Computed values

gaseous Cr(acac)2, name: bis(acetylacetonato)chromium by ωB97M-V without VV10//ωB97X-D3(BJ) (remark: not checked against measurements) → average static electronic dipole polarizability 25.6 Å^3
gaseous COCl2, name: carbonyl chloride by ωB97M-V without VV10//ωB97X-D3(BJ) (remark: not checked against measurements) → average static electronic dipole polarizability 6.72 Å^3
gaseous SeHPh, name: hydrido(phenyl)selenium by ωB97M-V without VV10//ωB97X-D3(BJ) (remark: not checked against measurements) → average static electronic dipole polarizability 14.9 Å^3
gaseous SbF4, name: antimony tetrafluoride by ωB97M-V without VV10//ωB97X-D3(BJ) (remark: not checked against measurements) → average static electronic dipole polarizability 5.98 Å^3